Compound; Symmetry; Method; a-axis length [Å]; Lattice constant b [Å]; Unit-cell parameter c [Å]; Crystal density [g/cm³]; Average nearest-neighbor distance [Å]; Conventional-cell β [°]
MoWSi4; C2/m; DFT (PBE); 8.504; 3.224; 12.47; 7.964; 2.606; 106.9